First-principles data

Crystal, Space group, Case, Functional, Remark, Result
AlN (aluminum nitride), -, "interstitial hydrogen atom paired with hafnium incorporated on the aluminum sublattice (H_i–Hf_Al), charge -1, spin 1/2, about C1 symmetry, nucleus: Al with 4 N at 1.88 to 1.95 Å, 3.01 Å from the atom with the most spin", hybrid DFT (HSE06), the isotropic part lacks core polarization, principal ²⁷Al hyperfine coupling of smallest magnitude -7.38 MHz; principal ²⁷Al hyperfine coupling of second-largest magnitude -7.54 MHz; largest-magnitude principal value of the ²⁷Al hyperfine tensor 19.8 MHz
near-interface C vacancy at nitrided SiO2 on the polar faces of 4H-SiC, -, "3.2 Å into the 4H-SiC from interface 2, the C face, (000-1), of 4H-SiC against nitrided SiO2, at a site bonded to 4 Si", hybrid DFT (HSE06), one site in one model; the carrier is trapped on other atoms nearby; involves a charge that breaks a bond of the interface's own, "net spin magnetic moment in charge state 0 0.00 Bohr magnetons; shortest Si···Si separation across the vacancy, charge state 0 3.08 angstrom"
adsorbate-free AlAs(001)-c(4×4)β, -, "reaction AsH3(g) → AsH2* + H* (dissociative adsorption) at the two atoms of one dimer (bare As and bare As), the dimer is the middle one of its block, 1.28 nm² cell", RPBE//r2SCAN+rVV10, r2SCAN+rVV10 missed its lab check on barriers, E_act (adsorbed reactants → TS) 1.57 eV; TS energy relative to isolated reactants 1.73 eV; overall energy barrier (largest rise from any state to a subsequent one) 1.73 eV
HfZrO4, Pc, "Mg on Hf's site next to interstitial H, net spin 1 μB at charge 0 and 0 μB at charge -1, in a metastable form at charge -1", DFT (r2SCAN), "one charge is never the lowest (negative U); from an extrapolated curve; such barriers missed their lab check, and real ones can be far lower", "Marcus electron-capture barrier, q = 0 2.46 eV"
the reaction Si2Cl6* → SiCl2SiCl3* + Cl* on Si-terminated C54-TiSi2(111) precovered with 8.8 Cl per nm², -, 1.36 nm² cell, harmonic transition-state theory on RPBE//rev-vdW-DF2, "the layer has a lower arrangement that the search missed; the surface itself rearranges; counts from the reactant's rearranged layer; the search may have missed a lower arrangement of the layer; may include a further rebuilding of the surface; may be too fast, as any rise to the separated fragments isn't counted", "log₁₀ of the reaction probability per gas-surface collision at 300 °C, without blocking by the layer -35.3"
the aqueous cleavage of the Si-H bond of SiH(CH3)2-H (a cluster model of hydrogen-rich SiC or SiCO) by F⁻, -, "3 further explicit waters, etchant at 1 mol/L, associative path", ωB97M-V/SMD//B3LYP-D4, this method missed its lab check, "G(reactant complex) − G(separated reactants) at 25 °C 32.3 kJ mol⁻¹; Gibbs free energy of the first transition state (Si-F bond formation) relative to the separated reactants at 25 °C 85.4 kJ mol⁻¹; G_rel of intermediate 2 after bond scission and attachment of a new group to the center (25 °C, reference: separated reactants) 93.7 kJ mol⁻¹; free energy of the third activated complex (H transfer) relative to the sum of the individual reactant free energies at 25 °C 100.9 kJ mol⁻¹; ΔG_PC relative to isolated reactants (T = 25 °C) -10.1 kJ mol⁻¹"
amorphous In-Zn oxide (In:Zn = 1:2), -, "O atom (bonded to 1 In and 3 Zn at 1.93 to 2.21 Å), defect-free, quenched sample 7", DFT (r2SCAN), such values missed their lab check; a learned potential made the glass, ¹⁷O NMR quadrupolar coupling parameter C_Q -1.36 MHz; asymmetry η_Q of the quadrupole coupling tensor 0.56
reactant complex of the gas-phase protolysis Pt(acac)2 + H2O2 → Pt(acac)(OOH) + Hacac, -, "singlet; Hacac: acetylacetone (enol), acac: acetylacetonate", ωB97X-D3(BJ), -, H-O bond distance (bond that forms during the reaction) 1.97 angstrom; MBO of the H–O bond that forms in the reaction 0.03
aqueous reaction of water with the SiO2 model cluster Si(OH)F2-OSiH3 that breaks the Si–O bond, -, "1 further explicit water, in pure water, associative path", DLPNO-CCSD(T)/CBS//B3LYP-D4 plus ωB97M-V/SMD solvation, this method missed its lab check, "G(reactant complex) − G(separated reactants) at 25 °C 12.5 kJ mol⁻¹; Gibbs free energy of the first transition state (Si-O bond formation) relative to the separated reactants at 25 °C 34.4 kJ mol⁻¹; ΔG of the first intermediate (adduct) vs. separated reactants at 25 °C 34.7 kJ mol⁻¹; relative Gibbs energy of TS2 (hydrogen transfer, 25 °C, separated reactants as zero) 76.1 kJ mol⁻¹; Gibbs free energy change from the separated reactants to the second intermediate, an adduct, at 25 °C 68.4 kJ mol⁻¹; Gibbs free energy of the third intermediate (adduct) relative to the separated reactants at 25 °C 50.3 kJ mol⁻¹"
oxygen interstitial close to the amorphous HfO2/amorphous InGaZn4O7 interface, -, "1.6 Å into the amorphous HfO2 from interface 2, bonded to 1 O at charge +2, bonded to 1 Hf + 1 In + 2 Zn at charge -2", TASK, one site in one model; a metastable level in HSE06; its depth differs with its charge; the same calculation in HSE06 missed its lab check, "trap energy E_T − E_V for the +1/0 transition, with respect to the a-InGaZn4O7 valence band 1.15 eV"
MoN (molybdenum mononitride), #62, "germanium incorporated on the nitrogen sublattice (Ge_N), rich limits set by the pure elements or spontaneous vacancies, ignoring other compounds", optB86b-vdW on r2SCAN geometries, "not checked against measurements; the perfect host can distort, which makes this less sure", "solution energy of Ge under Mo-rich conditions, relative to bulk Ge 3.93 eV; solution energy of Ge under N-rich conditions, relative to bulk Ge 5.01 eV"
(001)-oriented ferroelectric KNbO3 film (P4mm) sandwiched between short-circuited nickel-terminated NiAl(001) electrodes, -, "16 cation planes thick, ending in NbO2 below and KO above, CsCl-type NiAl strained to fit the film, abrupt single-domain model, polarized toward the top interface", RPBE on r2SCAN+rVV10 geometries, "not checked against measurements; sensitive to the k-mesh; carriers spilled into the film in r2SCAN+rVV10, so barriers and fields reflect a pinned band edge, not the interface", out-of-plane electric field E_z inside the film (negative if antiparallel to P) -0.4 MV/cm
monoclinic zirconia, #14, "interstitial carbon atom (C_i), net spin 1 μB at charge +3 and 0 μB at charge +2, in a metastable form at charge +2", hybrid DFT (HSE06), one charge is never the lowest (negative U); the host also self-traps holes; such energies were too low in their lab check, "E_em^vert (h⁺ capture, initial q = +2) 0.76 eV; vertical excitation energy from the VBM to the defect level, initial charge state +3 4.30 eV"
rutile-phase TiO2 doped substitutionally with 1 In in place of Ti and interstitially with 1 Li per 16 formula units, -, "lowest arrangement found, stress-free, space group P1, the ideal rutile cell's axes a ≤ b, single domain at 0 K and fixed strain", DFT (PBEsol), the same calculation in r2SCAN+rVV10 missed its lab check; the rutile cell can't hold a distortion that may lower it; undoped rutile TiO2 comes out much too soft, average total (electronic + ionic) dielectric constant 175; total (electronic + ionic) dielectric constant along a 150; static permittivity ε_b 156; c-axis static dielectric constant 217
amorphous 3:1:1 indium-gallium-zinc oxide, -, "O atom (bonded to 2 In, 1 Ga and 1 Zn; 3.06 Å from the defect) at interstitial H (charge -1; as a hydroxyl; nearest metals Zn at 2.3 Å, In at 2.5 Å, Zn at 2.5 Å, In at 2.7 Å and In at 3.0 Å)", DFT (r2SCAN), "not checked against measurements; a learned potential made the glass; metals trap two of the electrons, and in HSE06 such forms are almost never as stable as charge +1; without the cell's charged background, about 0.2 eV higher per unit of positive charge; with the core hole its sign may differ", initial-state oxygen 1s core-electron binding energy minus its mean value in the film without defects 0.08 eV; initial-state ΔBE(O 1s) vs. the same atom without the defect 0.02 eV
amorphous InGaZnO4 surface model (OH coverage = 6.9 nm⁻²), -, "band of the rock of CH3 bonded to C (mixed with the O-C stretch of CH2 bonded to C and O; C-C stretch of CH3 bonded to C; the 2nd highest in wavenumber of 3 such; 3 modes per cell) at the reacting site after the step O-H* + Si(OEt)4 → O-Si(OEt)3* + EtOH, 1.2 nm² cell", r2SCAN+rVV10, "one small patch, and a learned potential made the glass; the product may have lower forms", share of the assigned vibration in the band 53 %
the gas-phase protolysis SnCl2 + HBr → SnBrCl + HCl, -, -, r2SCAN-D4//ωB97X-D3(BJ), the same calculation in ωB97M-V missed its lab check on activation energies; the saddle lies below the separated products, activation enthalpy ΔH‡ at 298 K for the singlet pathway from isolated reactants -34.7 kJ mol⁻¹
amorphous 2:1:3 indium-gallium-zinc oxide, -, "O atom (bonded to 2 In and 1 Zn; to 2 In and 2 Zn without the defect; 3.75 Å from the defect) at interstitial H (charge -1; as a hydroxyl; nearest metals Zn at 2.1 Å, Zn at 2.3 Å, Zn at 2.4 Å, In at 2.5 Å and In at 2.7 Å)", HSE06 on r2SCAN geometries, "such values missed their lab check; a learned potential made the glass; the structure isn't a minimum in HSE06; metals trap two of the electrons, and in HSE06 such forms are almost never as stable as charge +1; includes a lasting rearrangement of the glass", ¹⁷O NMR quadrupolar coupling parameter C_Q 4.96 MHz
amorphous Ga-Zn oxide (Ga:Zn = 5:1), -, "Ga atom (bonded to 5 O; to 4 O without the defect; 2.60 Å from the defect) at interstitial H (charge -1; as a hydroxyl; nearest metals Ga at 2.4 Å, Ga at 2.5 Å, Ga at 2.6 Å, Ga at 2.6 Å and Ga at 2.9 Å)", DFT (r2SCAN), such values missed their lab check; a learned potential made the glass; metals trap two of the electrons; includes a lasting rearrangement of the glass, quadrupole interaction constant C_Q of the ⁷¹Ga nucleus 24.5 MHz; asymmetry η_Q of the quadrupole coupling tensor 0.79
"TS1 (aqueous In–N cleavage by HF2⁻, InCl2(H2O)-NHIn(OH)2(H2O) cluster model of InN)", -, "3 further explicit waters, etchant at 1 mol/L, a path on which the metal first binds the new group; at this point: In-F forms", B3LYP-D4/C-PCM, -, indium–nitrogen separation along the bond to the leaving group 2.148 angstrom; magnitude of the unstable-mode frequency 58 cm-1; length of the forming In–F bond 3.083 angstrom; forming bond–leaving group bond angle 77 deg
monoclinic hafnium oxide, #14, "interstitial lithium atom paired with indium incorporated on the hafnium sublattice (Li_i–In_Hf), charge -1, spin 1/2, about C1 symmetry, nucleus: Hf with 7 O at 2.04 to 2.24 Å, 3.6 Å from the atom with the most spin", PBEsol on HSE06 geometries, "hardly checked against measurements for such a metal; this charge is never the stable one; the orbital term is left out, and may be large; the isotropic part lacks core polarization", ¹⁷⁷Hf isotropic hyperfine parameter a_iso 8.52 MHz; ¹⁷⁷Hf dipolar HFC A_dip (A∥ = A_iso + 2A_dip) -0.34 MHz
"Si0.5Ge0.5(100)-(2×1), each dimer atom carrying one H, after 4.9 HCl per nm² have adsorbed", -, 1.23 nm² cell, r2SCAN+rVV10, "a rebuilt layer, which a real surface needn't reach; one random arrangement of the alloy", number of severed backbonds in the slab cell 7
Y impurity at the bcc Mo Σ7 (321)[-111] symmetric tilt GB, -, one solute atom per 0.93 nm², DFT (r2SCAN), only its sign was checked against measurements, "change in Griffith work of interfacial separation per solute atom (Rice-Wang, negative if embrittling), solute at the energetically preferred site on either fracture surface -1.32 eV; change in ideal work of separation per area, solute in its most stable free-surface site on either side -0.23 J m⁻²"
perovskite BaZrO3 with 1 Zr replaced by Si in a supercell of 8 formula units, -, "stress-free, space group P1", DFT (PBEsol), not checked against measurements; its symmetry isn't settled, "lowest non-acoustic phonon frequency at the gamma point (40-atom cell, LO-TO splitting omitted) 24 cm-1; highest zone-centre optical phonon frequency in the 40-atom cell without LO-TO splitting 815 cm-1"